With GGA-PBEsol, we obtain for the (001) facet of monoclinic aluminum niobate (d_slab = 6.2 Å) a CBM depth below vacuum of 3.15 eV.
Calculations on the (112̄0) facet of ordered Sc₀.₇₅Al₀.₂₅N (R3̄m) (d_slab = 4.7 Å) with SCAN yield a CBM depth below vacuum of 3.35 eV.